DFT results

Crystal & Symmetry & Case & Method & Remark & d$_{min}$(Fe–Fe) [Å] & Closest Fe···Si contact [Å] & d$_{min}$(Si–Si) [Å] \\
\hline
FeSi$_{2}$ (iron disilicide) & P4/mmm & Si randomly substituted for Fe, 6.2 per 100 lattice sites, or 19% of the Fe sites, begun with parallel moments & PBEsol & a cell changed shape, which a film might not allow & 2.57 & 2.21 & 2.27 \\